First-principles data

D022 Pd3V, shear strain of +4.5% between the [100] and [001] directions
functional: PBEsol
mean density of states in a window of roughly ±0.2 eV centred on E_F: 0.834 states/eV per atom
Fermi-surface average of v_F: 2.876 10⁵ m/s
spin polarization P close to the Fermi level: 19.01 %
largest single-site spin moment (m_max): 0.310 Bohr magnetons
E_strain: 11.25 meV atom⁻¹
shear stress τ: 5.685 GPa

LaIrSiO [P4/nmm]
functional: PBEsol
remark: without LO-TO splitting
maximum zone-center phonon frequency (no LO-TO splitting): 657 cm⁻¹